DFT results

Within r2SCAN shifted to the HSE06 gap, F8 P1 Rb2 (space group C2/m) is found to have a direct-transition absorption onset at α = 1 × 10⁴ cm⁻¹ of 4.58 eV, a calculated absorption onset energy minus bandgap of 0.24 eV, a direct-transition absorption onset at α = 10 × 10⁴ cm⁻¹ of 5.16 eV, a linear absorption coefficient (direct transitions, 589 nm) of 0.00 per μm and an ideal PCE at 0.5 μm absorber thickness (direct transitions only) of 0.0 %.
Cs1 F6 Ga1 Tl2 (space group R-3m) was studied in r2SCAN shifted to the HSE06 gap, where its direct-transition absorption onset at α = 1 × 10⁴ cm⁻¹ equals 5.79 eV, its calculated absorption onset energy minus bandgap equals 0.03 eV, its direct-transition absorption onset at α = 10 × 10⁴ cm⁻¹ equals 5.92 eV, its linear absorption coefficient (direct transitions, 589 nm) equals 0.00 per μm and its ideal PCE at 0.5 μm absorber thickness (direct transitions only) equals 0.0 %.
Ag1 Mn1 O8 Se2 (space group P-1) was studied in r2SCAN shifted to the HSE06 gap, where its direct-transition absorption onset at α = 1 × 10⁴ cm⁻¹ equals 3.81 eV, its calculated absorption onset energy minus bandgap equals 0.80 eV, its direct-transition absorption onset at α = 10 × 10⁴ cm⁻¹ equals 4.45 eV, its linear absorption coefficient (direct transitions, 589 nm) equals 0.00 per μm and its ideal PCE at 0.5 μm absorber thickness (direct transitions only) equals 1.0 %.
Within r2SCAN+U shifted to the HSE06 gap, F8 Pb2 U1 (space group I4/mmm) is found to have a direct-transition absorption onset at α = 1 × 10⁴ cm⁻¹ of 5.48 eV, a calculated absorption onset energy minus bandgap of 2.22 eV, a direct-transition absorption onset at α = 10 × 10⁴ cm⁻¹ of 6.83 eV, a linear absorption coefficient (direct transitions, 589 nm) of 0.00 per μm and an ideal PCE at 0.5 μm absorber thickness (direct transitions only) of 0.2 %.
Within r2SCAN shifted to the HSE06 gap, La3 O14 Y1 Zr4 (space group R-3m) is found to have a direct-transition absorption onset at α = 1 × 10⁴ cm⁻¹ of 5.79 eV, a calculated absorption onset energy minus bandgap of 0.49 eV, a direct-transition absorption onset at α = 10 × 10⁴ cm⁻¹ of 6.38 eV, a linear absorption coefficient (direct transitions, 589 nm) of 0.00 per μm and an ideal PCE at 0.5 μm absorber thickness (direct transitions only) of 0.0 %.
Within r2SCAN+rVV10 shifted to the HSE06 gap, B1 Cs2 Ga1 Se4 (space group C2) is found to have a direct-transition absorption onset at α = 1 × 10⁴ cm⁻¹ of 3.70 eV, a calculated absorption onset energy minus bandgap of 0.38 eV, a direct-transition absorption onset at α = 10 × 10⁴ cm⁻¹ of 4.49 eV, a linear absorption coefficient (direct transitions, 589 nm) of 0.00 per μm and an ideal PCE at 0.5 μm absorber thickness (direct transitions only) of 0.6 %.
C2H20CuLi2N6O22P6 (space group P-1) was studied in r2SCAN+rVV10 shifted to the HSE06 gap, where its direct-transition absorption onset at α = 1 × 10⁴ cm⁻¹ equals 5.95 eV, its calculated absorption onset energy minus bandgap equals 1.83 eV, its direct-transition absorption onset at α = 10 × 10⁴ cm⁻¹ equals 6.84 eV, its linear absorption coefficient (direct transitions, 589 nm) equals 0.00 per μm and its ideal PCE at 0.5 μm absorber thickness (direct transitions only) equals 0.0 %.
H6 K2 O6 Zr1 (space group R-3) was studied in r2SCAN shifted to the HSE06 gap, where its direct-transition absorption onset at α = 1 × 10⁴ cm⁻¹ equals 7.15 eV, its calculated absorption onset energy minus bandgap equals 0.06 eV, its direct-transition absorption onset at α = 10 × 10⁴ cm⁻¹ equals 7.17 eV, its linear absorption coefficient (direct transitions, 589 nm) equals 0.00 per μm and its ideal PCE at 0.5 μm absorber thickness (direct transitions only) equals 0.0 %.
Within r2SCAN shifted to the HSE06 gap, In2 O9 Sc4 (space group P-3c1) is found to have a direct-transition absorption onset at α = 1 × 10⁴ cm⁻¹ of 5.57 eV, a calculated absorption onset energy minus bandgap of 0.14 eV, a direct-transition absorption onset at α = 10 × 10⁴ cm⁻¹ of 5.92 eV, a linear absorption coefficient (direct transitions, 589 nm) of 0.00 per μm and an ideal PCE at 0.5 μm absorber thickness (direct transitions only) of 0.0 %.
Within r2SCAN+rVV10 shifted to the HSE06 gap, C21H21OP (space group R3) is found to have a direct-transition absorption onset at α = 1 × 10⁴ cm⁻¹ of 5.14 eV, a calculated absorption onset energy minus bandgap of 0.12 eV, a direct-transition absorption onset at α = 10 × 10⁴ cm⁻¹ of 5.21 eV, a linear absorption coefficient (direct transitions, 589 nm) of 0.00 per μm and an ideal PCE at 0.5 μm absorber thickness (direct transitions only) of 0.0 %.
Er211 (space group Pnma) was studied in r2SCAN shifted to the HSE06 gap (remark: 4f levels left out), where its direct-transition absorption onset at α = 1 × 10⁴ cm⁻¹ equals 3.77 eV, its calculated absorption onset energy minus bandgap equals 0.02 eV, its direct-transition absorption onset at α = 10 × 10⁴ cm⁻¹ equals 3.82 eV, its linear absorption coefficient (direct transitions, 589 nm) equals 0.00 per μm and its ideal PCE at 0.5 μm absorber thickness (direct transitions only) equals 0.3 %.
Within r2SCAN shifted to the HSE06 gap, Na2LiAgCl4 (space group Imma) is found to have a direct-transition absorption onset at α = 1 × 10⁴ cm⁻¹ of 5.50 eV, a calculated absorption onset energy minus bandgap of 0.90 eV, a direct-transition absorption onset at α = 10 × 10⁴ cm⁻¹ of 6.75 eV, a linear absorption coefficient (direct transitions, 589 nm) of 0.00 per μm and an ideal PCE at 0.5 μm absorber thickness (direct transitions only) of 0.0 %.